Formula; Symmetry; System; Functional; Remark; Magnetic moment [μ_B/atom]
MnAu4Ag; P4/mmm; -; r2SCAN+rVV10; not the ground state; 0.74
Al3CoRhRu; P3m1; (11-20)-oriented surface, 4.1 Å thin film; r2SCAN; -; 0.34
CuBa2P2O8; -; film with its surfaces parallel to the (001) planes, around 13 angstroms thick, outermost oxygen swapped out for selenium; r2SCAN; -; 0.08
K2Pd2CoS4; Fmmm; (110) surface, 5.3 Å film; LDA; -; 0.24